Calculated properties

According to r2SCAN, intermetallic ScTiRhPt (F-43m) has an intensity reflection coefficient at 450 nm of 33 %, an intensity reflection coefficient at 550 nm of 31 %, an intensity reflection coefficient at 633 nm of 49 % and an intensity reflection coefficient at 650 nm of 53 %.

According to r2SCAN+rVV10, ordered VSe0.5S1.5 (Pm) has a dNN(V–S) of 2.32 Å and a dNN(V–Se) of 2.50 Å.

According to r2SCAN, intermetallic V6IrGa (Pm-3) has an optical dielectric constant (real part, 633 nm) of -4.8 and an Im(ε) at 633 nm of 32.

According to r2SCAN, rubidium potassium rhodium fluoride (RbK2Rh3F12) (R-3m) has a ⟨V_Bader⟩(Rb) of 22.8 Å^3, a ⟨V_Bader⟩(K) of 22.8 Å^3, a ⟨V_Bader⟩(Rh) of 12.1 Å^3 and a ⟨V_Bader⟩(F) of 14.9 Å^3.

At the r2SCAN level, Sr10Si10O (Immm) shows a CIELAB lightness L* of 66, a CIELAB red-green coordinate a* of 5, a colour coordinate b* of 0.00 and a C* (CIELAB color) of 5.

At the r2SCAN level, strontium gallium hydride (SrGa2H2) (P-3m1) (remark: metallic, and in good metals electrons carry most of the heat) shows a ratio of bulk to shear moduli (K/G) of 1.08, a vl of 4.82 km s⁻¹, a S-wave velocity VS of 3.10 km s⁻¹, a mean sound speed of 3.40 km s⁻¹, a Debye temperature of 405 K and a κL,min of 0.98 W m⁻¹ K⁻¹.

According to r2SCAN, erbium cadmium sulfide (Er2CdS4) (Fd-3m) has a bulk modulus of 71 GPa.

At the r2SCAN level, intermetallic LaCu4Zn2 (I4/mmm) shows a ρλ figure of merit along the worst transport axis of 13.9 ×10⁻¹⁶ Ω m².

According to r2SCAN, plutonium titanium oxide (PuTi2O6) (C2/m) has a magnetic moment of 0.4 μ_B/atom.

At the r2SCAN level, La2Ir3CuGa4 (P-4m2) shows a DOS at the Fermi level of 0.67 per eV per atom.

According to r2SCAN shifted to the HSE06 gap, francium sodium actinium fluoride (Fr2NaAcF6) (Fm-3m) has a refractive index n (λ → ∞) of 1.54, a high-frequency dielectric constant of 2.38, a n at 589 nm of 1.55, an Abbe number of 81, an absorption threshold for vertical transitions at α = 1 μm⁻¹ of 8.15 eV and a calculated E_onset − Eg of 0.40 eV.

According to r2SCAN, α-Ca2P2O7 has an effective mass of electrons of 0.53 m₀.

According to r2SCAN, intermetallic CrMnNi4Sn2 (R-3m) has an intensity reflection coefficient at 450 nm of 35 %, an intensity reflection coefficient at 550 nm of 48 %, an intensity reflection coefficient at 633 nm of 49 % and an intensity reflection coefficient at 650 nm of 49 %.

According to r2SCAN, Sc6GaTe3S2 (C2/m) has a ħω_p (intraband, unscreened) of 3.40 eV, a smallest eigenvalue of the unscreened plasma frequency tensor of 2.08 eV, a position of the lowest plasmon resonance of 17.41 eV, a fraction of incident sunlight absorbed by an opaque specimen of 57 %, a daylight transmission at 10 nm thickness of 45 % and a spectral width of the hyperbolic regime of 0.25 eV.

At the r2SCAN level, Ra2LaTaO6 (C2/m) shows an effective mass of electrons of 0.72 m₀.

At the r2SCAN+rVV10 shifted to the HSE06 gap level, Au2SiTe3 (Cc) shows a n (λ = 589 nm, E at 3° to a) of 4.40, a nb(589 nm) of 4.75 and a refractive index (589 nm, nearly ⊥ ab plane) of 5.15.

According to r2SCAN+rVV10, MnC10O2N8H8 (P-1) has an elastic stiffness constant C24 of -1.7 GPa, an elastic stiffness constant C25 of 4.4 GPa, an elastic stiffness constant C26 of -0.4 GPa, an elastic stiffness constant C34 of 7.2 GPa, an elastic stiffness constant C35 of 6.8 GPa and an elastic stiffness constant C36 of -5.6 GPa.

According to r2SCAN, MgGa2Ge (P4/mmm) has a volume-normalized absorption cross section of a small nanosphere in water (400–700 nm) of 5.8 μm²/μm³ and a volume-normalized absorption cross section of a small nanosphere in water (700–1350 nm) of 1.1 μm²/μm³.

According to r2SCAN, intermetallic CaRhPdGa2 (I-4m2) has a spectral width of the hyperbolic regime of 0.00 eV and an average interband ε₂ between 800 and 2500 nm of 29.

At the r2SCAN+rVV10 level, intermetallic La6Co2Pt (P-31m) shows an average La Bader charge of 0.81 e, an average Co Bader charge of -1.52 e and an average Pt Bader charge of -1.81 e.

According to r2SCAN+U, barium lanthanum iron oxide (Ba2LaFeO5) (P2_1/c) has a largest magnetic moment from the spin density integrated over an atomic sphere of 3.71 μ_B and an energy of the lowest competing magnetic order relative to the lowest altermagnetic order of -1.3 meV per magnetic atom.

At the r2SCAN level, Gd(HF)(BF4)2F (P21/m) shows a ⟨V_Bader⟩(Gd) of 13.6 Å^3, a ⟨V_Bader⟩(B) of 1.0 Å^3, a ⟨V_Bader⟩(H) of 0.9 Å^3 and a ⟨V_Bader⟩(F) of 14.4 Å^3.

According to r2SCAN, intermetallic Y2Ru3Al (R-3m) has a magnetic moment of 0.3 μ_B/atom.

At the r2SCAN level, K3VO4·7H2O (P2_1) shows an E above hull of 0.0 meV per atom, a cohesive energy per atom of 3.89 eV atom⁻¹ and a mass density of 1.95 g/cm³.